At the r²SCAN level, an In atom (bonded to 4 O; 2.56 Å from the defect) at interstitial H (charge +1; as a hydroxyl; nearest metals Zn at 2.4 Å, Ga at 2.5 Å, In at 2.6 Å, In at 2.8 Å and In at 2.9 Å) in a-In–Ga–Zn–O with cation ratio In:Ga:Zn = 4:1:1 (remark: such values missed their lab check, which had only other elements; a learned potential made the glass) shows a quadrupole coupling C_Q of ¹¹⁵In of -268 MHz and a field-gradient asymmetry η of 0.08.
According to LAK on r2SCAN geometries, an In atom (bonded to 5 O and 1 H; to 6 O without the defect; 1.87 Å from the defect) at an O vacancy holding one H (charge +1; as H on metal; the missing O was bonded to 3 In; nearest metals In at 1.7 Å, In at 2.0 Å, In at 3.3 Å, Zn at 3.5 Å and In at 3.6 Å) in amorphous In-Zn mixed oxide with a molar In-to-Zn ratio of 2:1 (remark: such values missed their lab check, which had only other elements; a learned potential made the glass; includes a lasting rearrangement of the glass) has a quadrupole coupling C_Q of ¹¹⁵In of -65 MHz.
According to LAK on r2SCAN geometries, an In atom (bonded to 5 O; 3.88 Å from the defect) at an O vacancy holding one H (charge +1; as H on metal; the missing O was bonded to 2 In and 1 Zn; nearest metals Zn at 1.9 Å, In at 2.2 Å, In at 2.6 Å, Zn at 2.7 Å and In at 3.3 Å) in amorphous In-Zn oxide (In:Zn = 5:1) (remark: such values missed their lab check, which had only other elements; a learned potential made the glass; includes a lasting rearrangement of the glass; the sign means little, as η is near 1) has a quadrupole coupling C_Q of ¹¹⁵In of -191 MHz.
According to LAK on r2SCAN geometries, an In atom (bonded to 5 O and 1 H; to 6 O without the defect; 2.08 Å from the defect) at an O vacancy holding two H (charge 0; as two H on metals; the missing O was bonded to 2 In and 2 Zn; nearest metals Zn at 2.0 Å, In at 2.1 Å, Zn at 2.5 Å, In at 2.7 Å and In at 3.4 Å) in amorphous In-Zn oxide (In:Zn = 1:1) (remark: such values missed their lab check, which had only other elements; a learned potential made the glass; the structure isn't a minimum in HSE06) has a quadrupole coupling C_Q of ¹¹⁵In of 211 MHz.
At the LAK on r2SCAN geometries level, an In atom (with a share of the trapped electrons; neighbours O at 2.14, 2.17 and 2.18 Å; H at 2.08 Å; nearest metal In at 2.85 Å; 1.69 Å from the defect) at an O vacancy holding one H (charge -1; as H on metal; the missing O was bonded to 3 In; nearest metals In at 1.7 Å, In at 1.9 Å, In at 2.2 Å, In at 3.3 Å and In at 3.7 Å) in amorphous form of In2O3 (remark: such values missed their lab check, which had only other elements; a learned potential made the glass; the structure isn't a minimum in HSE06; it may ionize in a larger cell; metals trap two of the electrons, and in HSE06 such forms are almost never as stable as charge +1) shows a quadrupole coupling C_Q of ¹¹⁵In of -260 MHz and a field-gradient asymmetry η of 0.17.
At the HSE06 on r2SCAN geometries level, an In atom (bonded to 5 O and 1 H; to 6 O without the defect; 1.94 Å from the defect) at an O vacancy holding one H (charge +1; as H on metal; the missing O was bonded to 2 In and 2 Zn; nearest metals Zn at 1.9 Å, In at 2.0 Å, Zn at 2.3 Å, In at 2.4 Å and Ga at 3.4 Å) in amorphous phase of InGaZnO4 (3 K/ps quench) (remark: such values missed their lab check, which had only other elements; a learned potential made the glass) shows a quadrupole coupling C_Q of ¹¹⁵In of 194 MHz.
According to HSE06 on r2SCAN geometries, an In atom (bonded to 5 O; to 6 O without the defect; 2.94 Å from the defect) at an O vacancy holding one H (charge -1; as H on metal; the missing O was bonded to 2 In and 2 Ga; nearest metals Ga at 1.6 Å, Ga at 1.7 Å, In at 2.5 Å, In at 2.9 Å and In at 3.5 Å) in a-In–Ga–Zn–O with cation ratio In:Ga:Zn = 3:2:1 (remark: such values missed their lab check, which had only other elements; a learned potential made the glass; metals trap two of the electrons, and in HSE06 such forms are almost never as stable as charge +1; includes a lasting rearrangement of the glass; the sign means little, as η is near 1) has a quadrupole coupling C_Q of ¹¹⁵In of -229 MHz.
According to r²SCAN, an In atom (bonded to 5 O and 1 H; to 6 O without the defect; 2.33 Å from the defect) at an O vacancy holding one H (charge +1; as H on metal; the missing O was bonded to 4 In; nearest metals In at 2.2 Å, In at 2.2 Å, In at 2.4 Å, In at 2.6 Å and In at 3.6 Å) in amorphous In-Ga oxide (In:Ga = 2:1) (remark: such values missed their lab check, which had only other elements; a learned potential made the glass) has a quadrupole coupling C_Q of ¹¹⁵In of -414 MHz and a field-gradient asymmetry η of 0.76.
At the LAK on r2SCAN geometries level, an In atom (with a share of the trapped electrons; neighbours O at 2.13, 2.15 and 2.16 Å; nearest metal Ga at 2.64 Å; 1.73 Å from the defect) at an O vacancy with one H 2.3 Å away (charge -1; as H on metal; the missing O was bonded to 1 In and 2 Ga; the metals nearest to the vacant site are Ga at 1.7 Å, In at 1.7 Å, Ga at 2.2 Å, Zn at 3.2 Å and In at 3.2 Å) in a-In–Ga–Zn–O with cation ratio In:Ga:Zn = 2:1:1 (remark: such values missed their lab check, which had only other elements; a learned potential made the glass; it may ionize in a larger cell; metals trap two of the electrons, and in HSE06 such forms are almost never as stable as charge +1) shows a quadrupole coupling C_Q of ¹¹⁵In of 293 MHz and a field-gradient asymmetry η of 0.85.
At the HSE06 on r2SCAN geometries level, an In atom (bonded to 6 O at 2.09 to 2.49 Å) in a-In–Ga–Zn–O with cation ratio In:Ga:Zn = 10:1:1 (pristine structure from quench run 6) (remark: such values missed their lab check, which had only other elements; a learned potential made the glass) shows a quadrupole coupling C_Q of ¹¹⁵In of 270 MHz.
At the r²SCAN level, an In atom (bonded to 6 O; 3.91 Å from the defect) at an O vacancy (charge 0; the missing O was bonded to 3 In and 1 Ga; nearest metals In at 1.7 Å, Ga at 1.8 Å, In at 2.2 Å, In at 2.6 Å and Ga at 3.0 Å) in amorphous In-Ga mixed oxide with a molar In-to-Ga ratio of 1:1 (remark: such values missed their lab check, which had only other elements; a learned potential made the glass) shows a quadrupole coupling C_Q of ¹¹⁵In of 249 MHz and a field-gradient asymmetry η of 0.30.
At the LAK on r2SCAN geometries level, an In atom (with a share of the trapped electrons; neighbours O at 2.16, 2.23, 2.31, 2.31 and 2.51 Å; nearest metal Ga at 2.61 Å; 3.75 Å from the defect) at interstitial H (charge -1; as a hydroxyl; nearest metals Ga at 2.3 Å, In at 2.5 Å, In at 2.5 Å, In at 2.8 Å and Ga at 3.1 Å) in amorphous In-Ga mixed oxide with a molar In-to-Ga ratio of 1:2 (remark: such values missed their lab check, which had only other elements; a learned potential made the glass; metals trap two of the electrons, and in HSE06 such forms are almost never as stable as charge +1; includes a lasting rearrangement of the glass) shows a quadrupole coupling C_Q of ¹¹⁵In of -270 MHz and a field-gradient asymmetry η of 0.79.
At the r²SCAN level, an In atom (bonded to 6 O; 3.30 Å from the defect) at an O vacancy (charge +2; the missing O was bonded to 3 In and 1 Ga; nearest metals In at 1.9 Å, In at 2.2 Å, Ga at 2.4 Å, In at 2.6 Å and In at 3.3 Å) in amorphous In-Ga mixed oxide with a molar In-to-Ga ratio of 3:1 (remark: such values missed their lab check, which had only other elements; a learned potential made the glass) shows a quadrupole coupling C_Q of ¹¹⁵In of 298 MHz and a field-gradient asymmetry η of 0.87.
At the LAK on r2SCAN geometries level, an In atom (bonded to 5 O; to 6 O without the defect; 2.87 Å from the defect) at interstitial H (charge -1; as a hydroxyl; nearest metals Zn at 2.4 Å, Zn at 2.7 Å, In at 2.7 Å, In at 2.9 Å and In at 2.9 Å) in a-In–Ga–Zn–O with cation ratio In:Ga:Zn = 3:1:1 (remark: such values missed their lab check, which had only other elements; a learned potential made the glass; metals trap two of the electrons, and in HSE06 such forms are almost never as stable as charge +1; includes a lasting rearrangement of the glass) shows a quadrupole coupling C_Q of ¹¹⁵In of 276 MHz.
According to LAK on r2SCAN geometries, an In atom (bonded to 6 O; 3.95 Å from the defect) at an O vacancy holding one H (charge +1; as H on metal; the missing O was bonded to 2 In and 2 Zn; nearest metals Zn at 2.0 Å, In at 2.1 Å, In at 2.4 Å, Zn at 2.5 Å and Zn at 3.5 Å) in a-In–Ga–Zn–O with cation ratio In:Ga:Zn = 2:1:3 (remark: such values missed their lab check, which had only other elements; a learned potential made the glass) has a quadrupole coupling C_Q of ¹¹⁵In of 144 MHz.
At the HSE06 on r2SCAN geometries level, an In atom (bonded to 6 O at 2.05 to 2.44 Å) in a-In–Ga–Zn–O with cation ratio In:Ga:Zn = 2:3:1 (pristine structure from quench run 3) (remark: such values missed their lab check, which had only other elements; a learned potential made the glass) shows a quadrupole coupling C_Q of ¹¹⁵In of 326 MHz.
According to r²SCAN, an In atom (bonded to 5 O at 2.07 to 2.28 Å) (the lower in coupling of 2 such) in amorphous In-Zn oxide (In:Zn = 1:2) (defect-free, quenched sample 6) (remark: such values missed their lab check, which had only other elements; a learned potential made the glass) has a quadrupole coupling C_Q of ¹¹⁵In of -193 MHz and a field-gradient asymmetry η of 0.88.
According to LAK on r2SCAN geometries, an In atom (bonded to 6 O; 3.61 Å from the defect) at an O vacancy holding one H (charge -1; as H on metal; the missing O was bonded to 1 In and 2 Zn; nearest metals Zn at 1.9 Å, Zn at 2.0 Å, In at 2.4 Å, In at 2.7 Å and Zn at 2.8 Å) in amorphous In-Ga-Zn oxide (In:Ga:Zn = 5:1:6) (remark: such values missed their lab check, which had only other elements; a learned potential made the glass; metals trap two of the electrons, and in HSE06 such forms are almost never as stable as charge +1) has a quadrupole coupling C_Q of ¹¹⁵In of -85 MHz.
According to r²SCAN, an In atom (bonded to 6 O; to 7 O without the defect; 2.59 Å from the defect) at interstitial H (charge -1; as a hydroxyl; nearest metals In at 2.5 Å, In at 2.6 Å, In at 2.6 Å, Ga at 2.7 Å and Zn at 3.0 Å) in a-In–Ga–Zn–O with cation ratio In:Ga:Zn = 5:1:3 (remark: such values missed their lab check, which had only other elements; a learned potential made the glass; it may ionize in a larger cell; metals trap two of the electrons, and in HSE06 such forms are almost never as stable as charge +1) has a quadrupole coupling C_Q of ¹¹⁵In of 164 MHz and a field-gradient asymmetry η of 0.71.